Calculated properties

wurtzite GaN with Zn on 25% of the cation sites and Ti on 25% of the cation sites, stress-free, one quasi-random Ga24Zn12Ti12N48 cell, uniform polarization reversal through the layered hexagonal structure
functional: r²SCAN+rVV10
transition-state cell volume normalized per cation site: 22.37 Å³
transition-state c/a ratio: 1.349
calculated band gap E$_g$ (at the transition state): 1.00 eV

dissociative electron attachment to gas-phase RuHF$_2$ yielding RuHF⁻ + F
functional: r²SCAN-D4//ωB97X-D3(BJ)
remark: not checked against measurements
minimum energy thermochemically required for the reaction at 0 K: 3.28 eV

amorphous In-Ga-O with In:Ga = 1:1, O vacancy holding one H (charge 0; as H on metal; the missing O was bonded to 1 In and 2 Ga; nearest metals In at 1.6 Å, Ga at 2.0 Å, Ga at 2.7 Å, Ga at 3.5 Å and In at 3.7 Å)
functional: DFT (r2SCAN)
remark: not checked against measurements; a learned potential made the glass; this form is never the stable one in HSE06
second-moment width √M$_2$ of the full In, Ga and H ESR hyperfine envelope: 500.7 mT
overall ESR hyperfine broadening from In, Ga and H nuclei (standard deviation σ, single dominant nucleus excluded): 10.4 mT
spin-density participation ratio normalised to a cell of about 180 atoms: 0.029

Hf(NH)Br* → HfNBr* + H* on Hf/N-terminated HfN(100)
functional: r²SCAN+rVV10//rev-vdW-DF2
remark: the same calculation in rev-vdW-DF2 missed its lab check; the program warned about an electronic state; the barrier may be too low, as DFT didn't follow the whole path
E$_a$ from the adsorbed reactant: 1.13 eV

amorphous InGaZnO4, Zn atom (neighbours O at 1.86, 1.90 and 2.05 Å; nearest metal In at 2.95 Å; 1.92 Å from the defect) at an O vacancy (charge +1; the missing O was bonded to 1 In and 3 Zn; nearest metals Zn at 1.9 Å, Zn at 2.1 Å, In at 2.1 Å, Zn at 2.5 Å and Ga at 3.3 Å)
functional: LAK on r²SCAN geometries
remark: not checked against measurements; a learned potential made the glass; it may ionize in a larger cell; the isotropic part lacks core polarization; this form is never the stable one in HSE06
a$_{iso}$(⁶⁷Zn): 157 MHz
⁶⁷Zn hyperfine tensor eigenvalue closest to zero: 149 MHz
intermediate-magnitude ⁶⁷Zn A-tensor principal component: 151 MHz
⁶⁷Zn hyperfine principal value (largest in magnitude): 171 MHz

Al–acac bond scission (Al(acac)I2* → AlI$_2$* + acac*) over Al/Ni-terminated NiAl(110), acac: acetylacetonate
functional: harmonic transition-state theory on RPBE//rev-vdW-DF2
remark: the path may rise further; only an estimate, as no saddle converged; further bonds break past the saddle; the reactant is unbound in this method, so this means little
log10 of the forward rate constant in s⁻¹ at 200 °C: 8.4
log10 of the forward rate constant in s⁻¹ at 300 °C: 9.2
log10 of the forward rate constant in s⁻¹ at 400 °C: 9.8

dissociative electron attachment to gas-phase CH$_2$FO yielding O⁻ and CH$_2$F, parent molecule: fluoromethoxy radical
functional: ωB97M-V//ωB97X-D3(BJ)
remark: not checked against measurements
minimum energy thermochemically required for the reaction at 0 K: 2.97 eV

Sn-doped antipolar o-HfO$_2$ (Pbca) with Sn on 3.12% of cation sites and 1.56% of O sites vacant without charge compensation, fully relaxed Hf$_{31}$SnO$_{63}$ supercell, one special quasi-random structure
functional: r²SCAN+rVV10
remark: not checked against measurements
pseudocubic lattice parameter, shortest axis: 4.981 Å
pseudocubic lattice parameter b$_{pc}$, with a$_{pc}$ ≤ b$_{pc}$ ≤ c$_{pc}$: 5.059 Å
long-axis lattice parameter of the pseudocubic cell: 5.226 Å

the gas-phase reaction ZnCl(NHMe) → ZnHCl + HN=CH2
functional: PBE0-D3(BJ)
remark: not checked against measurements
H$_{TS}$ − H$_{reactants}$ at 298 K, single step: 181.2 kJ/mol
Δ‡S (one step, 298 K, 1 bar): -14 J/(mol K)

an isolated pair of neutral As and Zr atoms, lowest electronic state found, the interaction energy over the bare nuclei's repulsion
functional: scalar-relativistic r²SCAN
remark: not checked against measurements; r2SCAN's free Zr atom has a configuration that isn't the lowest in CCSD(T)
screening function at r = 1 Å: 0.00839
screening function at r = 1.1 Å: 0.00603
screening function at r = 1.2 Å: 0.00429
screening function at r = 1.3 Å: 0.00303
screening function at r = 1.4 Å: 0.00212
screening function at r = 1.5 Å: 0.00141

rearranged form of bare C54-TiSi2(001), after adsorbing 15.3 H per nm², 1.57 nm² surface cell
functional: RPBE//r²SCAN+rVV10
remark: a rebuilt layer, which a real surface needn't reach
vacuum level relative to the Fermi level: 4.06 eV
Δφ vs. the unmodified surface: -0.24 eV

oxygen vacancy near the interface of silicon (111) with SiO$_2$, 1.0 Å from interface 2 in a-SiO$_2$, coordinated by 2 Si
functional: hybrid DFT (HSE06)
remark: one site in one model
net spin magnetic moment in charge state +1: 1 μB
smallest Si-Si interatomic distance across the vacant site (charge state +1): 4.55 Å
Hirshfeld spin population of the most spin-polarized atom, Si, charge state +1: 0.58 μB

ScAl7N8 in Cm, Ag on Sc's site, an ordered alloy
functional: hybrid DFT (HSE06)
Ag–N nearest-neighbour bond length for charge -1: 2.13 Å
magnitude of the Ag displacement from its lattice site for defect charge -1: 0.14 Å
Ag–N nearest-neighbour bond length for charge -2: 2.21 Å
magnitude of the Ag displacement from its lattice site for defect charge -2: 0.19 Å

amorphous SiO$_2$ surface bearing 4.1 OH groups per nm², reaction [C2H2N3]* + Ru(tmm)(CO)3 → [C2H2N3]Ru(tmm)(CO)2* + CO (Ru(tmm)(CO)3 = tricarbonyl(trimethylenemethane)ruthenium) at a full inhibitor layer of 1,2,4-triazole (bound by triazole + OH* → C2H2N3* + H2O; 3.4 per nm²), 1.45 nm² supercell
functional: r²SCAN+rVV10
remark: an unconfirmed saddle; one patch of a glass that a learned potential made; the slab has a lower form
transition-state Bader charge of the reacting N atom: -1.20 e
transition-state Bader charge of the reacting Ru atom: 0.89 e
transition-state Bader charge of the reacting C atom: 1.10 e

non-crystalline In–Ga–Zn oxide with [In]:[Ga]:[Zn] = 2:1:1, O atom (bonded to 3 In; 2.82 Å from the defect) at an O vacancy holding one H (charge -1; as H on metal; the missing O was bonded to 3 In and 1 Zn; nearest metals In at 2.0 Å, In at 2.1 Å, Zn at 2.3 Å, In at 2.5 Å and Zn at 3.3 Å)
functional: LAK on r²SCAN geometries
remark: such values missed their lab check; a learned potential made the glass; it may ionize in a larger cell; metals trap two of the electrons, and in HSE06 such forms are almost never as stable as charge +1; includes a lasting rearrangement of the glass
C_Q(¹⁷O): 4.94 MHz

aqueous cleavage of the Si-C bond of Si(OH)3-CH2Cl (a cluster model of a low-k film, as made or after a plasma) by HF2⁻, 3 added explicit waters, c(etchant) = 1 mol/L, along the associative path
functional: B3LYP-D4/C-PCM
remark: this method missed its lab check
Gibbs free energy at 25 °C of the upper point relative to the lower point (points taken from the ωB97M-V barrier): 146.8 kJ/mol